crystal	space group	system	method	remark	result
aqueous-phase Si–Si bond scission by water (aided by NH3) in the Si(SiH3)2(OH)-SiH3 cluster model of Si	-	3 further explicit waters, etchant at 1 mol/L, associative path	PBE0-D3(BJ)/SMD//B3LYP-D4	this method missed its lab check; rough, as its top isn't a saddle	Gibbs energy of activation at 25 °C taken as the largest increase from the reactants or any preceding minimum 84.4 kJ/mol; log10 of the Eyring rate constant per bond (s⁻¹) at 25 °C and 1 M etchant -2.0
the (31-44) twin boundary in WC-type MoP	-	-	RPBE	not checked against measurements	work of separation into two free surfaces 2.20 J/m2
Si(100)-(2×1), with one F on each dimer atom	-	O atom (in C5H13AlO; bonded to C and Al, and to Si of the surface) of reacted AlMe2(OiPr) (turned into C5H13AlFO (with F from the slab, on Si)), coverage 0.85 per nm²	HSE06 ΔSCF on r2SCAN+rVV10 geometries	its lab check passed, but had no case like this; other products may be lower	O 1s binding energy (referenced to the vacuum level of the adsorbate-free surface, calibrated to one measured line) 538.67 eV
α-V2C	-	-	RPBE//rev-vdW-DF2	not checked against measurements	enthalpy of formation at 298 K (harmonic approximation) -0.496 eV per atom
O-site F dopant in amorphous InGaZnO (In/Ga/Zn = 5/1/6)	-	at an O site originally bonded to Zn at 1.99 Å, In at 2.05 Å, Zn at 2.12 Å, In at 2.31 Å	HSE06 hybrid DFT	a learned potential made the glass; not checked against measurements; one site in one model	V_O filling energy per ½F2 (charge 0 vacant, +1 occupied, εF at the CBM, negative if energy is released) -4.41 eV; V_O filling energy per ½F2 (charge +2 vacant, +1 occupied, εF at the CBM, negative if energy is released) -4.88 eV
Ge-substituted ZrO2 (monoclinic, P21/c) with a Ge cation fraction of 18.8%	-	stress-free, one quasi-random Zr26Ge6O64 cell	DFT (PBEsol)	the monoclinic phase is strongly distorted	mean strain-clamped static permittivity, electronic plus ionic 20.7; lowest principal static κ at fixed strain 17.3; median principal value of the static relative permittivity tensor, constant strain 20.6; maximum principal value of the clamped static dielectric tensor (constant strain) 24.4
a free-standing (111) film of 5 cation layers cut from polar orthorhombic (Pca21) ZrO2	-	polar axis c, with 1 × (NH2⁻ added on the positive face and H⁺ added on the negative face) per 46 Å² cell	one-shot HSE06 on r2SCAN+rVV10 orbitals and geometries	not checked against measurements	γ_surf (mean of both faces, relative to the crystal and free NH3 at 0 K) 0.99 J/m2; energy above the monoclinic bulk (space group P21/c), with NH3 referenced to the free molecule at 0 K 346.1 meV per cation; parent-crystal ΔE vs. bulk monoclinic (P21/c) 62.4 meV per cation; ΔE per surface charge pair added by NH3 uptake, vs. the bare slab (negative if favorable) -1.440 eV
H-transfer step from adsorbed CHCHCHC to the Rh(111) surface, CHCHCHC* → CCHCHC* + H*	-	-	harmonic transition-state theory on RPBE//rev-vdW-DF2	-	log₁₀ of the forward rate constant kf (s⁻¹) at 200 °C 10.4; log₁₀ of the forward rate constant kf (s⁻¹) at 300 °C 10.9; log₁₀ of the forward rate constant kf (s⁻¹) at 400 °C 11.3; base-10 logarithm of the per-site reverse rate constant in s⁻¹ at 300 °C and unit coverages 8.1
amorphous WO3 surface bearing 4.1 OH groups per square nanometer, a model of the native oxide on W metal	-	reaction O-H* + Ru(EtCp)2 → O-Ru(EtCp)* + EtCpH (Ru(EtCp)2 = bis(ethylcyclopentadienyl)ruthenium) at a full inhibitor layer of acetic acid (bound by AcOH + OH* → C2H3O2* + H2O; 3.4 per nm²), 1.46 nm² cell, gas at 10 Pa	transition-state theory on optB88-vdW//r2SCAN+rVV10	not checked against measurements; from a constrained structure, not a true saddle; one patch of a glass that a learned potential made; with estimated vibrations	log10 of the net rate per site in s⁻¹ at 150 °C, ignoring competing reactions -21.0; log10 of the net rate per site in s⁻¹ at 250 °C, ignoring competing reactions -17.2; log10 of the net rate per site in s⁻¹ at 350 °C, ignoring competing reactions -14.6
polar orthorhombic (Pca21) Hf0.5Zr0.5O2 with La on 6.25% of the cation sites and compensating vacancies on 1.56% of the O sites	-	(111) film at -1% biaxial strain, one quasi-random Hf15Zr15La2O63 cell, uniform polarization reversal with the polar and spacer layers swapping roles	HSE06 on r2SCAN+rVV10 geometries	not checked against measurements	ΔEsw (switching barrier) 47.4 meV per formula unit
amorphous Si2N2O	-	one triplet O2 molecule, at one cell's bottleneck, in a ring of 5 Si, 4 N and 1 O atoms, centred 1.9 Å from the nearest atom of the undisturbed glass, closest contact O to O 2.20 Å	PBE0-D3(BJ) on r2SCAN+rVV10 geometries	not checked against measurements; a learned potential made the glass; the search can miss sites where the gas takes an electron or reacts; for the intact gas, which may also react with the glass; the gas is partly an ion, which semilocal DFT favours	ETS − E_gas for permeation (TS: highest point of the easiest path through the glass, gas: free-gas reference state) 3.94 eV; migration barrier from the lowest-energy site to the highest saddle point on the most favorable path through the glass 3.80 eV
reaction CH2CO* + O* → CHCO* + OH* on the Ir(111) surface	-	-	harmonic transition-state theory on r2SCAN+rVV10//rev-vdW-DF2	the same calculation in rev-vdW-DF2 missed its lab check on barriers	log10(kf/s⁻¹) at 200 °C, per site at unit coverages -0.1; log10(kf/s⁻¹) at 300 °C, per site at unit coverages 2.3; log10(kf/s⁻¹) at 400 °C, per site at unit coverages 4.1; base-10 logarithm of the per-site reverse rate constant in s⁻¹ at 300 °C and unit coverages 2.4
α-GeSe	Pnma	Ni on Ge's site	DD-RSH-CAM	this method missed its lab check	only stable charge state q 0.00 e
A-La2O3	-	lanthanum-site tin, charge -1, atom: O with 1 Sn at 2.19 Å and 3 La at 2.39 Å, 2.2 Å from the defect	r2SCAN meta-GGA	-	ground-state Bader charge of O -1.37 e; O Bader charge variation ΔQ with respect to the perfect lattice -0.01 e
L12 Al3Sc	-	aluminum-site antimony	DFT (PBEsol)	not checked against measurements	V_rel 7.7 Å^3; lowest (most negative or least positive) strain derivative of the formation energy among defect orientations, (001) biaxial tension -70 meV/%; maximum dE_f/dε over defect orientations for biaxial tensile strain in the (001) plane -67 meV/%; minimum ∂E_form/∂ε over orientations, uniaxial tension along [100] with lateral relaxation -30 meV/%; dE_f/dε for uniaxial stress ∥ [100] (ε > 0 in tension, max. over orientations) -28 meV/%
gaseous dicarbonyl(cyclopentadienyl)(ethyl)ruthenium (RuCpEt(CO)2)	-	C atom (bonded to 3 H and C), isolated molecule	RPBE ΔSCF on r2SCAN+rVV10 geometries	its lab check passed, but lacked some of these elements	C 1s BE (vs. E_vac, one-point calibration to experiment) 290.07 eV; shift in C 1s core ionisation energy relative to carbon attached to 4 H in CH4 gas -0.77 eV
amorphous InGaZnO4	-	Zn atom (neighbours O at 2.07, 2.08, 2.10 and 2.15 Å; H at 1.65 Å; nearest metal Zn at 2.74 Å; 1.65 Å from the defect) at an O vacancy holding one H (charge 0; as H on metal; the missing O was bonded to 1 In and 3 Zn; nearest metals In at 1.6 Å, Zn at 2.2 Å, Zn at 2.3 Å, Zn at 3.0 Å and In at 3.2 Å)	r2SCAN meta-GGA	a learned potential made the glass; it may ionize in a larger cell; this form is never the stable one in HSE06	site-projected s spin magnetisation (PAW sphere) 0.047 electrons; on-site p spin magnetisation within the PAW radius 0.032 electrons; d spin density integrated over the atom's PAW sphere 0.009 electrons
gaseous ZrI4	-	name: zirconium tetraiodide	ωB97X-D3(BJ)	-	stockholder (Hirshfeld) charge on Zr 0.34 e; charge on each iodine atom by Hirshfeld partitioning -0.09 e
amorphous oxide with a metal composition of In:Ga:Zn = 1:4:1	-	In atom (bonded to 5 O; 2.91 Å from the defect) at an O vacancy (charge +2; the missing O was bonded to 1 In and 2 Ga; nearest metals Ga at 2.1 Å, Ga at 2.3 Å, Ga at 2.5 Å, In at 2.9 Å and Ga at 2.9 Å)	HSE06 on r2SCAN geometries	such values missed their lab check, which had only other elements; a learned potential made the glass	quadrupole coupling constant C_Q of ¹¹⁵In -157 MHz
gaseous AuF2	-	name: gold difluoride	B2GP-PLYP-D3(BJ)//ωB97X-D3(BJ)	not checked against measurements; an electronic state is unsure; not a one-electron transition, so may not be a spectrum's first strong band	vertical ionization energy 12.16 eV
a-HfO2 with an OH site density of 6.7 sites/nm²	-	reaction HfCl4 → HfCl3* + Cl* at a full inhibitor layer of butylamine (bound by BuNH2 + OH* → C4H10N* + H2O; 4.2 per nm²), 1.19 nm² cell, gas at 10 Pa	transition-state theory on rev-vdW-DF2//r2SCAN+rVV10	not checked against measurements; from a constrained structure, not a true saddle; one patch of a glass that a learned potential made; other bonds change too; the product can fall back, so it assumes a further step that takes 1 s; with estimated vibrations	log10 of the net rate per site in s⁻¹ at 150 °C, ignoring competing reactions 4.2; log10 of the net rate per site in s⁻¹ at 250 °C, ignoring competing reactions 2.9; log10 of the net rate per site in s⁻¹ at 350 °C, ignoring competing reactions 0.3
amorphous oxide with a metal composition of In:Ga:Zn = 2:1:2	-	Ga atom (neighbours O at 1.89, 1.90, 1.92 and 2.10 Å; H at 1.71 Å; nearest metal In at 3.11 Å; 1.71 Å from the defect) at an O vacancy holding one H (charge +1; as H on metal; the missing O was bonded to 3 In and 1 Ga; nearest metals Ga at 1.9 Å, In at 2.2 Å, In at 2.4 Å, In at 2.5 Å and Ga at 3.4 Å)	LAK ΔSCF on r2SCAN geometries	not checked against measurements; a learned potential made the glass; without the cell's charged background, about 0.2 eV higher per unit of positive charge	Ga 2p chemical shift in binding energy, referenced to the average of all Ga sites in the defect-free film 0.39 eV
bare Mo(110)	-	S atom (in C4H4S; bonded to C, and to 2 Mo of the surface) of reacted thiophene (rearranged), coverage 0.89 per nm²	r2SCAN ΔSCF on r2SCAN+rVV10 geometries	not checked against measurements; other products may be lower	core-level S 2p3/2 binding-energy shift (relative to S bonded to 2 C in gaseous thiophene, after adding the adsorbate-free surface's work function) -2.87 eV; initial-state part of the S 2p3/2 shift (relative to S bonded to 2 C in gaseous thiophene, after adding the adsorbate-free surface's work function) 0.47 eV; final-state (screening) part of the S 2p3/2 shift (relative to S bonded to 2 C in gaseous thiophene, after adding the adsorbate-free surface's work function) -3.34 eV
TaN	P-62m, #189	Cl bound to the Ta vacancy, the lowest of the inequivalent Ta sites	RPBE on rescaled r2SCAN geometries	not checked against measurements; the small cell strains the interstitial, raising its energy; includes the vacancy's move to another kind of site	log₁₀ cv for 50% Cl trapping at 100 °C (cv in vacancies per host atom) -45.7; log₁₀ cv for 50% Cl trapping at 400 °C (cv in vacancies per host atom) -25.4; log₁₀ cv for 50% Cl trapping at 800 °C (cv in vacancies per host atom) -15.9